DFT results

Task: estimate the rev-vdW-DF2 on r2SCAN+rVV10 geometries result for the reaction Ge-Se + H2S → Ge-SH + H-Se of one molecule with one Ge-Se bond in amorphous-phase GeSe2 (at the bond with the lowest transition state found) (remark: barely checked against measurements; a learned potential made the glass; probably about 0.2 eV too low, to judge by coupled cluster on molecules; the attacked bond doesn't fully break).
Answer: E_a (from the molecule's lowest state next to the bond) 0.57 eV

Task: estimate the ωB97M-V//r2SCAN+rVV10 result for the ligand transfer F* + SOCl2 → Cl* + SOFCl, which hands Cl to a top Si atom (originally bonded to 3 N and 1 F) on (0001) face of beta-Si3N4 bearing 6.0 fluorine atoms and 6.0 NH per square nanometer (1.50 nm² cell) (remark: r2SCAN+rVV10 missed its lab check on barriers; a lower path may exist).
Answer: energy barrier from the adsorbed state 2.86 eV, transition state energy with respect to the separated reactants 2.35 eV, reverse barrier height referenced to the adsorbed products 2.21 eV and largest cumulative energy rise from any state to a later one on the reaction and desorption pathway 2.86 eV

Task: estimate the RPBE//r2SCAN+rVV10 result for the etch step (*O)3Si(OH) + HF(g) + NH3(g) → (*O)3SiF + H2O(g) + NH3(g) (HF replacing OH, with NH3 as the proton's relay) on α-cristobalite SiO2(101) with 4.9 Q3 silanols per nm² (1.63 nm² cell) (remark: r2SCAN+rVV10 missed its lab check on barriers; a higher saddle may lie on the way; other bonds change too; the saddle covers only a later part of the step).
Answer: energy barrier from the adsorbed state 1.19 eV and largest cumulative energy rise from any state to a later one on the reaction and desorption pathway 1.19 eV

Q: What does r2SCAN+rVV10 give for the reaction SiH2* → SiH* + H* (further dissociation; following SiH4 → SiH3* + H* and then SiH3* → SiH2* + H*; the grafted Si is bonded to four W of the surface) on clean W(110) (1.13 nm² cell) (remark: not checked against measurements)?
A: The reaction barrier is 0.02 eV and the reverse barrier is 0.47 eV.

Q: What does HSE06-D3(BJ)//r2SCAN+rVV10 give for the reaction O-H* + Zr(NMe2)4 → O-Zr(NMe2)3* + HNMe2 (first ligand exchange) on hydroxylated m-ZrO2(-111) surface bearing 2.3 terminal and 2.3 bridging OH plus 2.3 H2O per nm² (1.33 nm² cell) (remark: r2SCAN+rVV10 missed its lab check on barriers; a barrierless path may exist; a lower path may exist; other bonds change too)?
A: The energy barrier measured from the adsorbed state is 0.03 eV, the E_TS relative to separated reactants is -1.65 eV and the E_b,rev referenced to the adsorbed products is 0.20 eV.

Task: estimate the HSE06-D3(BJ)//r2SCAN+rVV10 result for the etch step (*Ge)GeCl3 + HF(g) → *GeH + GeCl3F(g) (HF breaking the last Ge-Ge back bond) on Ge(111), with one H on each top Ge atom (1.25 nm² cell) (remark: r2SCAN+rVV10 missed its lab check on barriers).
Answer: activation energy E_a with respect to the adsorbed reactant state 2.48 eV, TS energy relative to isolated reactants 2.24 eV and reverse activation barrier with respect to the adsorbed final state 1.78 eV

Task: estimate the r2SCAN+rVV10 result for the etch step F2(g) → F (on 1 O) + F (on 2 Zn) (F2 breaking its F-F bond) on pristine amorphous InGaZnO4 (1.16 nm² cell) (remark: not checked against measurements; no saddle was found; one patch of a glass that a learned potential made; the barrier from the intact adsorbed state is unknown).
Answer: barrier height above the first point on the reaction path 0.00 eV

Q: What does rev-vdW-DF2//r2SCAN+rVV10 give for the ligand transfer F* + SOCl2 → Cl* + SOFCl, which hands Cl to a top In atom (originally bonded to 6 F) on InF3(01-12) (1.17 nm² cell) (remark: r2SCAN+rVV10 missed its lab check on barriers; the barrier may be largely the molecule's release from another site)?
A: The energy barrier from the adsorbed state is 0.37 eV, the transition state energy with respect to the separated reactants is -0.12 eV, the reverse barrier height referenced to the adsorbed products is 0.36 eV and the largest cumulative energy rise from any state to a later one on the reaction and desorption pathway is 0.37 eV.